{"compound": "VMo2Cr3", "space_group": "Cmmm", "method": "r2SCAN", "field gradient Vzz (V) [×10²¹ V/m²]": -0.19, "field gradient's asymmetry (V)": 0.75, "quadrupole coupling size (V) [MHz]": 0.238, "highest NQR line (V) [MHz]": 0.048, "field gradient Vzz (Mo) [×10²¹ V/m²]": -0.09, "field gradient's asymmetry (Mo)": 0.74}
{"compound": "RbCaMnI5", "space_group": "C2/c, monoclinic", "method": "r²SCAN+U+rVV10", "mean Bader charge (Rb) [e]": 0.85, "mean Bader charge (Ca) [e]": 1.53, "mean Bader charge (Mn) [e]": 1.18, "mean Bader charge (I) [e]": -0.71}